transition-state theory on RPBE//r²SCAN+rVV10 predicts that the etch step (*O)2SiF2 + NH3(g) → (*O)SiF2(NH2) + *OH (NH3 breaking the Si-O back bond) on low-quartz SiO2 (0001) surface covered with geminal silanols at 9.7 OH groups per nm² (in-plane cell area of 1.44 nm²) (remark: r2SCAN+rVV10 missed its lab check on barriers; a higher saddle may lie on the way) has a log10 of the elementary-step rate per free surface site in s⁻¹ from the gas at p = 1 Torr and T = 250 °C of -14.7, a log10 of the elementary-step rate per free surface site in s⁻¹ from the gas at p = 1 Torr and T = 600 °C of -8.3, a log10 k (k in s⁻¹, reaction from the adsorbed state, 25 °C) of -23.3, a log10 k (k in s⁻¹, reaction from the adsorbed state, 250 °C) of -8.6 and a log10 k (k in s⁻¹, reaction from the adsorbed state, 600 °C) of -0.9.